Simulation summary

Task: estimate the PBEsol result for CoTi (P4/nmm, tetragonal).
Answer: volume 13 Å³/atom

Task: estimate the PBE result for FeNb (Cmmm, orthorhombic) (remark: not the ground state).
Answer: electronic DOS in a window of about ±0.2 eV centered on the Fermi energy 0.785 states/eV per atom, average Fermi velocity 4.945 10⁵ m/s, spin polarization near the Fermi level 5.87 % and largest local magnetic moment (spin contribution) 1.837 μ_B

Q: What does PET-OMat-S (machine-learned potential) give for AlGa4N2Sb3 (R3m, rhombohedral)?
A: The lowest optical-branch frequency at the BZ center (negative for an imaginary mode) is 29.34 cm⁻¹.

Q: What does PBE give for Zn2AuHf3 (P-3m1, trigonal)?
A: The theoretical VBM–CBM gap is 0.0 eV.